Computed values

| crystal | case | theory | remark | result |
|---|---|---|---|---|
| a-Si3N4 with an areal density of 4.3 per nm² for NH2 and 4.3 per nm² for NH | tris(acetylacetonato)ruthenium adsorbed, supercell area of 2.33 nm² | transition-state theory on r2SCAN+rVV10 | not checked against measurements; one patch of a glass that a learned potential made; the slab has a lower form | activation energy of non-dissociative desorption at 250 °C (Arrhenius) 1.08 eV; log10(A_des / s⁻¹) for molecular desorption at 250 °C 20.3; log10(k_des/s⁻¹) for molecular desorption at 150 °C 7.5; log10(k_des/s⁻¹) for molecular desorption at 250 °C 10.0; log10(k_des/s⁻¹) for molecular desorption at 350 °C 11.6; log10(k_des/s⁻¹) for molecular desorption at 450 °C 12.8 |
| amorphous SiO2 with 4.1 OH per nm² | Mo(CO)6 adsorbed on a full inhibitor layer of pivalic acid (bound by tBuCOOH + OH* → C5H9O2* + H2O; 2.8 per nm²), less one molecule per cell,, 1.45 nm² cell | transition-state theory on ωB97M-V//r2SCAN+rVV10 | not checked against measurements; one patch of a glass that a learned potential made; the slab has a lower form; with estimated vibrations | activation energy of non-dissociative desorption at 250 °C (Arrhenius) 0.61 eV; log10(k_des/s⁻¹) for molecular desorption at 150 °C 9.2; log10(k_des/s⁻¹) for molecular desorption at 250 °C 10.6; log10(k_des/s⁻¹) for molecular desorption at 350 °C 11.5 |
| amorphous TiO2 film surface with an areal OH density of 4.1/nm² | 3-hexyne adsorbed, supercell area of 1.46 nm² | transition-state theory on HSE06-D3(BJ)//r2SCAN+rVV10 | not checked against measurements; one patch of a glass that a learned potential made | activation energy of non-dissociative desorption at 250 °C (Arrhenius) 0.96 eV; log10(k_des/s⁻¹) for molecular desorption at 150 °C 5.5; log10(k_des/s⁻¹) for molecular desorption at 250 °C 7.7; log10(k_des/s⁻¹) for molecular desorption at 350 °C 9.2; log10(k_des/s⁻¹) for molecular desorption at 450 °C 10.2 |
| amorphous Al2O3 film surface with an areal OH density of 7.2/nm² | 1,3-diisopropylimidazol-2-ylidene adsorbed, supercell area of 2.22 nm² | transition-state theory on rev-vdW-DF2//r2SCAN+rVV10 | not checked against measurements; one patch of a glass that a learned potential made; the slab has a lower form | activation energy of non-dissociative desorption at 250 °C (Arrhenius) 1.83 eV; log10(k_des/s⁻¹) for molecular desorption at 150 °C -2.9; log10(k_des/s⁻¹) for molecular desorption at 250 °C 1.3; log10(k_des/s⁻¹) for molecular desorption at 350 °C 4.2; log10(k_des/s⁻¹) for molecular desorption at 450 °C 6.2 |
| bare W(110) | (tert-butylimido)tris(dimethylamido)tantalum adsorbed on a full inhibitor layer of aniline (bound by aniline → C6H6N* + ½ H2; 2.0 per nm²), less one molecule per cell,, 1.48 nm² cell | transition-state theory on rev-vdW-DF2//r2SCAN+rVV10 | not checked against measurements; with estimated vibrations | activation energy of non-dissociative desorption at 250 °C (Arrhenius) 2.04 eV; log10(k_des/s⁻¹) for molecular desorption at 150 °C -0.5; log10(k_des/s⁻¹) for molecular desorption at 250 °C 4.2; log10(k_des/s⁻¹) for molecular desorption at 350 °C 7.3 |
| bare TiN(100) surface | tricarbonyl(trimethylenemethane)ruthenium adsorbed on a full inhibitor layer of pyrrole (bound by pyrrole → C4H4N* + ½ H2; 3.9 per nm²), less one molecule per cell,, supercell area of 1.78 nm² | transition-state theory on rev-vdW-DF2//r2SCAN+rVV10 | not checked against measurements; the inhibitors move aside, over an unknown barrier; with estimated vibrations | activation energy of non-dissociative desorption at 250 °C (Arrhenius) 0.84 eV; log10(k_des/s⁻¹) for molecular desorption at 150 °C 7.5; log10(k_des/s⁻¹) for molecular desorption at 250 °C 9.4; log10(k_des/s⁻¹) for molecular desorption at 350 °C 10.7 |
| bare ruthenium(0001) | tricarbonyl(trimethylenemethane)ruthenium adsorbed on a full inhibitor layer of isopropanol (bound by iPrOH → C3H7O* + ½ H2; 3.8 per nm²), less one molecule per cell,, supercell area of 1.57 nm² | transition-state theory on r2SCAN+rVV10 | not checked against measurements; the inhibitors move aside, over an unknown barrier; with estimated vibrations | activation energy of non-dissociative desorption at 250 °C (Arrhenius) 3.19 eV; log10(A_des / s⁻¹) for molecular desorption at 250 °C 18.2; log10(k_des/s⁻¹) for molecular desorption at 150 °C -19.9; log10(k_des/s⁻¹) for molecular desorption at 250 °C -12.6; log10(k_des/s⁻¹) for molecular desorption at 350 °C -7.6 |
| hydroxylated m-ZrO2(-111) with 4.5 bridging OH/nm² | bis(ethylcyclopentadienyl)ruthenium adsorbed on a full inhibitor layer of trimethoxy(propyl)silane (bound by Si(nPr)(OMe)3 + H* → SiC5H13O2* + CH4O; 2.3 per nm²), supercell area of 1.33 nm² | transition-state theory on ωB97M-V//r2SCAN+rVV10 | not checked against measurements; with estimated vibrations | activation energy of non-dissociative desorption at 250 °C (Arrhenius) 0.66 eV; log10(k_des/s⁻¹) for molecular desorption at 150 °C 10.3; log10(k_des/s⁻¹) for molecular desorption at 250 °C 11.9; log10(k_des/s⁻¹) for molecular desorption at 350 °C 12.9 |